Computed values

formula  symmetry  theory  mean density of states in a window of roughly ±0.4 eV centred on E$_F$ [states/eV per atom]
Ca$_2$CuZn$_4$Si$_3$  C222, no. 21  vdW-DF-cx  0.276